Calculated properties

Formula; Case; Method; Remark; Zn 1s binding energy shift in the initial-state approximation, relative to the Zn mean in the pristine film [eV]; Zn 1s binding energy shift without final-state effects, relative to the same atom in the absence of the defect [eV]
a-InGaZnO4; "Zn atom (bonded to 4 O; 3.83 Å from the defect) at an O vacancy holding one H (charge +1; as H on metal; the missing O was bonded to 1 In and 2 Zn; nearest metals Zn at 2.0 Å, In at 2.1 Å, Zn at 2.3 Å, Ga at 2.8 Å and Ga at 3.0 Å)"; r2SCAN; "not checked against measurements; a learned potential made the glass; without the cell's charged background, about 0.2 eV higher per unit of positive charge; with the core hole its sign may differ"; 0.15; 0.09